{"compound": "cubic perovskite BaO3Zr", "system": "zirconium-site lithium, 1 in every 8 substituted", "method": "HISS", "remark": "doubtful", "total magnetic moment per cell [Bohr magnetons]": 2.998}
{"compound": "Sr2ZrO4", "space_group": "Pbam", "system": "(010) surface, 10.2 Å film", "method": "MACE-MPA-0 (machine-learned potential)", "surface energy γ [J m⁻²]": 1.1}
{"compound": "O5Sr2W", "space_group": "C2, #5", "method": "PBEsol", "mean clamped-ion dielectric constant": 3.454, "n_∞ (orientational average)": 1.859}
{"compound": "CrGaSe3", "space_group": "P21/m", "system": "sheet, 1 layer", "method": "r²SCAN", "calculated band gap E_g [eV]": 1.0}
{"compound": "Ga3Al2As5", "space_group": "I-4m2", "system": "(100) surface, 4.0 Å film", "method": "HSE03", "ionization potential [eV]": 5.7}
{"compound": "NiPd5(101) slab", "space_group": "P4/mmm, #123", "system": "film thickness 10.6 Å", "method": "PBEsol", "surface energy γ [J m⁻²]": 2.0}
{"compound": "CuSeY2", "space_group": "Cmcm, #63", "method": "r²SCAN", "ΔE_f [eV per atom]": -1.2}
{"compound": "CaNi2Sb2Zr(11-20) slab", "space_group": "R3m, #160", "system": "film thickness 4.3 Å", "method": "HSE06", "E_vac − E_CBM [eV]": 2.8}